Relaxed structures from a DFT study of CHCHCHCHC adsorbed on Si/Ti-terminated C54-TiSi2(131) (axes a < b < c)

They can include metastable forms and reference structures, such as a clean host or a free molecule. Learned potentials proposed many of the starting structures, and made any amorphous part.

A slab (C5H4Si48Ti24), relaxed in rev-vdW-DF2 with the first 36 atoms held:
81
Lattice="11.2998 0 0 -0.3276 9.7828 0 0 0 25" pbc="T T F"
Ti 2.534 0.134 6.02
Si -0.004 1.211 6
Si 8.731 2.317 6.04
Ti 6.192 3.394 6.02
Si 3.653 4.472 6
Si 1.088 5.578 6.04
Ti 9.849 6.655 6.02
Si 7.311 7.733 6
Si 4.746 8.839 6.04
Si 6.667 0.95 6.575
Si 4.103 2.057 6.615
Ti 1.564 3.134 6.596
Si 10.325 4.211 6.575
Si 7.76 5.317 6.615
Ti 5.221 6.395 6.596
Si 2.682 7.472 6.575
Si 0.117 8.578 6.615
Ti 8.879 9.656 6.596
Si 4.083 0.167 8.302
Si 1.518 1.274 8.342
Ti 10.279 2.351 8.322
Si 7.74 3.428 8.302
Si 5.175 4.535 8.342
Ti 2.636 5.612 8.322
Si 0.098 6.689 8.302
Si 8.832 7.796 8.342
Ti 6.294 8.873 8.322
Si 8.189 1.013 8.918
Ti 5.651 2.09 8.898
Si 3.112 3.168 8.878
Si 0.547 4.274 8.918
Ti 9.308 5.351 8.898
Si 6.769 6.428 8.878
Si 4.204 7.535 8.918
Ti 1.666 8.612 8.898
Si 10.427 9.69 8.878
Si 0.503 2.436 10.581
Si 4.158 5.642 10.649
Si 1.649 6.71 10.618
Ti 10.336 7.837 10.636
Si 7.832 8.91 10.618
Si 5.6 0.248 10.678
Ti 3.064 1.312 10.652
Si 9.216 3.514 10.68
Ti 6.687 4.59 10.691
Si 0.916 0.111 11.205
Ti 9.72 1.049 11.226
Si 7.203 2.142 11.196
Si 10.857 5.385 11.22
Ti 5.751 7.564 11.231
Si 3.242 8.659 11.188
Si 4.59 3.254 11.31
Ti 2.06 4.3 11.338
Si 8.255 6.521 11.31
Si 0.697 7.922 12.481
Ti 7.138 0.24 12.878
Si 4.665 1.255 12.935
Si 2.049 2.346 12.944
Ti 10.787 3.453 12.874
Si 8.294 4.572 12.916
Ti 3.099 6.811 12.948
Si 5.613 5.742 13.028
Si 9.292 8.953 12.974
Ti 2.236 9.722 13.428
Si -0.008 0.957 13.493
Si 8.682 2.122 13.502
Ti 6.2 3.251 13.464
Si 3.697 4.263 13.604
Ti 10.019 6.45 13.591
Si 7.294 7.551 13.562
Si 4.767 8.589 13.553
Si 1.293 5.152 13.73
C 0.93 6.996 14.069
C 11.119 4.561 14.727
H 10.896 3.458 14.858
C 0.146 7.488 15.19
H 0.137 8.56 15.409
C 10.367 5.318 15.669
C 10.564 6.688 15.93
H 9.566 4.801 16.205
H 9.922 7.176 16.666

A slab (C5H4Si48Ti24), relaxed in rev-vdW-DF2 with the first 36 atoms held:
81
Lattice="11.2998 0 0 -0.3276 9.7828 0 0 0 25" pbc="T T F"
Ti 2.534 0.134 6.02
Si -0.004 1.211 6
Si 8.731 2.317 6.04
Ti 6.192 3.394 6.02
Si 3.653 4.472 6
Si 1.088 5.578 6.04
Ti 9.849 6.655 6.02
Si 7.311 7.733 6
Si 4.746 8.839 6.04
Si 6.667 0.95 6.575
Si 4.103 2.057 6.615
Ti 1.564 3.134 6.596
Si 10.325 4.211 6.575
Si 7.76 5.317 6.615
Ti 5.221 6.395 6.596
Si 2.682 7.472 6.575
Si 0.117 8.578 6.615
Ti 8.879 9.656 6.596
Si 4.083 0.167 8.302
Si 1.518 1.274 8.342
Ti 10.279 2.351 8.322
Si 7.74 3.428 8.302
Si 5.175 4.535 8.342
Ti 2.636 5.612 8.322
Si 0.098 6.689 8.302
Si 8.832 7.796 8.342
Ti 6.294 8.873 8.322
Si 8.189 1.013 8.918
Ti 5.651 2.09 8.898
Si 3.112 3.168 8.878
Si 0.547 4.274 8.918
Ti 9.308 5.351 8.898
Si 6.769 6.428 8.878
Si 4.204 7.535 8.918
Ti 1.666 8.612 8.898
Si 10.427 9.69 8.878
Ti 3.064 1.309 10.64
Si 0.477 2.451 10.624
Si 4.163 5.651 10.646
Si 1.639 6.732 10.644
Ti 10.35 7.838 10.643
Si 7.836 8.904 10.622
Si 5.603 0.246 10.669
Si 9.234 3.51 10.683
Ti 6.688 4.58 10.667
Si 0.917 0.102 11.209
Ti 9.717 1.039 11.23
Si 7.213 2.138 11.192
Si 10.873 5.379 11.204
Ti 5.755 7.568 11.22
Si 3.246 8.665 11.196
Si 4.588 3.259 11.293
Ti 2.079 4.305 11.298
Si 8.25 6.515 11.28
Si 0.689 7.918 12.57
Ti 7.137 0.24 12.877
Si 4.668 1.257 12.897
Si 2.026 2.349 12.879
Si 8.273 4.551 12.888
Ti 3.088 6.823 12.941
Ti 10.757 3.567 13.009
Si 5.62 5.747 12.987
Si 9.325 8.958 12.981
Ti 2.231 9.761 13.442
Si 11.263 0.993 13.512
Si 8.678 2.123 13.515
Ti 6.189 3.25 13.452
Ti 9.961 6.471 13.486
Si 7.295 7.538 13.513
Si 4.758 8.596 13.546
Si 3.747 4.25 13.566
Si 1.457 5.051 13.769
C 0.903 6.834 14.082
C 0.446 4.054 14.94
C 0.033 7.132 15.211
C 10.547 4.748 15.383
H 0.816 3.213 15.533
H -0.077 8.156 15.582
C 10.474 6.144 15.717
H 9.777 4.139 15.872
H 9.682 6.448 16.408

A slab (C5H4Si48Ti24), relaxed in rev-vdW-DF2 with the first 36 atoms held:
81
Lattice="11.2998 0 0 -0.3276 9.7828 0 0 0 25" pbc="T T F"
Ti 2.534 0.134 6.02
Si -0.004 1.211 6
Si 8.731 2.317 6.04
Ti 6.192 3.394 6.02
Si 3.653 4.472 6
Si 1.088 5.578 6.04
Ti 9.849 6.655 6.02
Si 7.311 7.733 6
Si 4.746 8.839 6.04
Si 6.667 0.95 6.575
Si 4.103 2.057 6.615
Ti 1.564 3.134 6.596
Si 10.325 4.211 6.575
Si 7.76 5.317 6.615
Ti 5.221 6.395 6.596
Si 2.682 7.472 6.575
Si 0.117 8.578 6.615
Ti 8.879 9.656 6.596
Si 4.083 0.167 8.302
Si 1.518 1.274 8.342
Ti 10.279 2.351 8.322
Si 7.74 3.428 8.302
Si 5.175 4.535 8.342
Ti 2.636 5.612 8.322
Si 0.098 6.689 8.302
Si 8.832 7.796 8.342
Ti 6.294 8.873 8.322
Si 8.189 1.013 8.918
Ti 5.651 2.09 8.898
Si 3.112 3.168 8.878
Si 0.547 4.274 8.918
Ti 9.308 5.351 8.898
Si 6.769 6.428 8.878
Si 4.204 7.535 8.918
Ti 1.666 8.612 8.898
Si 10.427 9.69 8.878
Si 5.623 0.229 10.632
Si 0.497 2.379 10.597
Si 4.164 5.657 10.618
Ti 10.364 7.832 10.638
Si 7.848 8.911 10.611
Ti 3.055 1.318 10.689
Si 9.239 3.527 10.695
Ti 6.709 4.586 10.66
Si 1.603 6.777 10.687
Si 7.224 2.137 11.169
Si 4.632 3.236 11.198
Si 10.868 5.404 11.193
Ti 5.744 7.567 11.218
Si 3.254 8.655 11.189
Ti 9.721 1.051 11.302
Ti 2.075 4.295 11.277
Si 8.268 6.518 11.254
Si 0.604 9.773 11.301
Ti 7.162 0.263 12.873
Si 4.714 1.264 12.87
Si 1.867 2.376 12.873
Ti 10.777 3.538 12.889
Ti 3.153 6.82 12.907
Si 0.666 7.799 12.898
Si 9.357 8.931 12.94
Si 8.298 4.573 12.954
Si 5.689 5.74 12.967
Si 3.695 4.398 13.405
Si 8.614 2.203 13.517
Ti 6.097 3.226 13.486
Ti 9.846 6.513 13.456
Si 7.27 7.58 13.489
Ti 2.218 9.78 13.5
Si 1.028 5.421 13.557
Si 4.772 8.657 13.572
Si 11.242 1.126 13.713
C 4.276 2.787 14.336
C 3.073 2.148 14.858
C 0.767 0.087 15.058
H 2.251 2.793 15.231
H -0.229 9.057 15.358
C 3.136 0.858 15.525
C 1.992 0.073 15.767
H 4.082 0.573 15.991
H 1.806 9.004 16.441

A slab (C5H4Si48Ti24), relaxed in rev-vdW-DF2 with the first 36 atoms held:
81
Lattice="11.2998 0 0 -0.3276 9.7828 0 0 0 25" pbc="T T F"
Ti 2.534 0.134 6.02
Si -0.004 1.211 6
Si 8.731 2.317 6.04
Ti 6.192 3.394 6.02
Si 3.653 4.472 6
Si 1.088 5.578 6.04
Ti 9.849 6.655 6.02
Si 7.311 7.733 6
Si 4.746 8.839 6.04
Si 6.667 0.95 6.575
Si 4.103 2.057 6.615
Ti 1.564 3.134 6.596
Si 10.325 4.211 6.575
Si 7.76 5.317 6.615
Ti 5.221 6.395 6.596
Si 2.682 7.472 6.575
Si 0.117 8.578 6.615
Ti 8.879 9.656 6.596
Si 4.083 0.167 8.302
Si 1.518 1.274 8.342
Ti 10.279 2.351 8.322
Si 7.74 3.428 8.302
Si 5.175 4.535 8.342
Ti 2.636 5.612 8.322
Si 0.098 6.689 8.302
Si 8.832 7.796 8.342
Ti 6.294 8.873 8.322
Si 8.189 1.013 8.918
Ti 5.651 2.09 8.898
Si 3.112 3.168 8.878
Si 0.547 4.274 8.918
Ti 9.308 5.351 8.898
Si 6.769 6.428 8.878
Si 4.204 7.535 8.918
Ti 1.666 8.612 8.898
Si 10.427 9.69 8.878
Si 5.63 0.218 10.609
Si 0.501 2.378 10.623
Si 4.188 5.654 10.604
Si 7.842 8.895 10.576
Ti 3.072 1.294 10.653
Si 9.255 3.531 10.702
Ti 6.718 4.595 10.676
Si 1.607 6.799 10.708
Ti 10.37 7.844 10.668
Ti 9.71 1.044 11.21
Si 7.226 2.143 11.156
Ti 2.092 4.339 11.236
Si 10.877 5.403 11.188
Ti 5.759 7.563 11.212
Si 3.264 8.645 11.186
Si 4.623 3.26 11.278
Si 8.273 6.517 11.279
Si 0.642 9.759 11.27
Si 2.014 2.445 12.721
Ti 7.15 0.235 12.821
Si 4.747 1.203 12.867
Ti 10.825 3.524 12.926
Ti 3.156 6.818 12.899
Si 9.266 8.863 12.9
Si 8.33 4.571 12.978
Si 5.612 5.739 12.962
Si 0.702 7.873 13.036
Ti 2.612 0.115 13.526
Ti 6.149 3.268 13.469
Si 3.508 4.387 13.543
Si 1.054 5.468 13.505
Ti 9.884 6.494 13.46
Si 7.25 7.553 13.527
Si 4.81 8.603 13.538
Si 8.568 2.219 13.559
Si 10.574 1.04 13.672
C 0.972 1.727 14.097
C 4.305 3.205 14.735
C 4.039 1.703 14.855
H 4.932 1.234 15.309
C 1.529 1.272 15.338
C 2.888 1.117 15.598
H 4.521 3.685 15.711
H 0.841 0.818 16.063
H 3.153 0.527 16.48

A slab (C5H4Si48Ti24), relaxed in rev-vdW-DF2 with the first 36 atoms held:
81
Lattice="11.2998 0 0 -0.3276 9.7828 0 0 0 25" pbc="T T F"
Ti 2.534 0.134 6.02
Si -0.004 1.211 6
Si 8.731 2.317 6.04
Ti 6.192 3.394 6.02
Si 3.653 4.472 6
Si 1.088 5.578 6.04
Ti 9.849 6.655 6.02
Si 7.311 7.733 6
Si 4.746 8.839 6.04
Si 6.667 0.95 6.575
Si 4.103 2.057 6.615
Ti 1.564 3.134 6.596
Si 10.325 4.211 6.575
Si 7.76 5.317 6.615
Ti 5.221 6.395 6.596
Si 2.682 7.472 6.575
Si 0.117 8.578 6.615
Ti 8.879 9.656 6.596
Si 4.083 0.167 8.302
Si 1.518 1.274 8.342
Ti 10.279 2.351 8.322
Si 7.74 3.428 8.302
Si 5.175 4.535 8.342
Ti 2.636 5.612 8.322
Si 0.098 6.689 8.302
Si 8.832 7.796 8.342
Ti 6.294 8.873 8.322
Si 8.189 1.013 8.918
Ti 5.651 2.09 8.898
Si 3.112 3.168 8.878
Si 0.547 4.274 8.918
Ti 9.308 5.351 8.898
Si 6.769 6.428 8.878
Si 4.204 7.535 8.918
Ti 1.666 8.612 8.898
Si 10.427 9.69 8.878
Si 0.514 2.386 10.634
Si 4.18 5.651 10.631
Si 7.823 8.928 10.622
Si 5.593 0.246 10.668
Ti 3.035 1.322 10.653
Si 9.253 3.518 10.667
Ti 6.708 4.587 10.688
Si 1.618 6.771 10.677
Ti 10.36 7.84 10.674
Si 7.19 2.129 11.161
Ti 2.094 4.305 11.219
Si 10.883 5.399 11.184
Si 8.256 6.543 11.247
Ti 5.742 7.563 11.237
Si 3.24 8.662 11.185
Si 0.654 9.743 11.199
Ti 9.715 1.058 11.273
Si 4.593 3.263 11.257
Si 4.605 1.292 12.822
Ti 10.819 3.523 12.923
Si 8.302 4.606 12.882
Ti 3.148 6.788 12.882
Si 0.681 7.809 12.928
Si 9.333 8.956 12.944
Ti 7.122 0.302 12.973
Si 2.047 2.456 12.967
Si 5.621 5.739 13.01
Ti 9.867 6.526 13.446
Ti 2.216 9.769 13.431
Si 0.056 0.984 13.456
Si 8.702 2.283 13.464
Ti 6.209 3.179 13.471
Si 3.641 4.333 13.514
Si 1.088 5.386 13.506
Si 7.312 7.556 13.47
Si 4.709 8.654 13.51
C 7.22 1.782 14.573
C 10.212 2.157 14.702
H 10.767 3.076 15.047
C 7.51 0.822 15.549
C 9.977 1.235 15.816
H 6.67 0.348 16.074
C 8.807 0.574 16.117
H 10.844 1.026 16.455
H 8.518 9.636 16.938
